Calculated properties

HSE06+D3 run on B2BrI5 (Pm, no. 6), at 6 GPa finished: lowest optical-branch frequency at the BZ center (negative for an imaginary mode) = 48.82 cm-1
DFT (r2SCAN) run on SrCa3Sn2O8 (strontium calcium tin oxide) (Pm, no. 6) (remark: doubtful) finished: harmonic average of the effective mass of holes over crystal directions = 2.516 m_0
r2SCAN+rVV10 run on Mo2SSe3 (P-1) finished: volume = 21 Å³ per atom
DFT (r2SCAN) run on 3C-BaO3Os, at 12 GPa finished: density of states within about 0.2 eV of the Fermi energy = 0.760 states/eV per atom
DFT (PBEsol) run on Ba2CuAuO4 (barium copper gold oxide) (P4/mmm, no. 123), biaxial ε∥ = -2%, (100) plane finished: c-axis lattice parameter = 8.942 Å, crystallographic density Dx = 7.754 g/cm³, mean nearest-neighbour (NN) spacing = 2.114 Å, d_min(Cu–first shell) = 1.862 Å, first-shell Cu bond distance (max.) = 1.926 Å, strain along the (100) plane normal = 1.388 %
DSH run on HgSSe3Zn3 (P3m1, no. 156) finished: calculated Eg (direct) = 1.565 eV
DFT (PBEsol) run on MgCdSc8Zr2 (I4/mmm), +1.6% biaxial strain in the (110) plane finished: lowest optical-branch frequency at the BZ center (negative for an imaginary mode) = 67.80 cm-1
r2SCAN+D4 run on N2SiZn (R3m, no. 160), at 3 GPa finished: calculated Eg (direct) = 1.260 eV
DFT (r2SCAN) run on Bi2Se2Te (I4/mmm, no. 139) finished: formation enthalpy = -0.1 eV/atom [expt.: Bi2Se2Te (R-3m): formation enthalpy = -128 kJ/mol, or -0.265 eV/atom]
hybrid DFT (HSE06) run on Hf6CdAg5 intermetallic (Cmm2, no. 35) finished: density of states within about 0.4 eV of the Fermi energy = 0.381 states/eV per atom
DFT (LDA) run on AlAs4Ga5P2 (R3, no. 146) finished: volume = 22 Å³ per atom
DFT (r2SCAN) run on TaVIr2O8 (tantalum vanadium iridium oxide) (Immm, no. 71), biaxial ε∥ = -1%, (001) plane (remark: without LO-TO splitting) finished: maximum zone-center phonon frequency (no LO-TO splitting) = 852 cm-1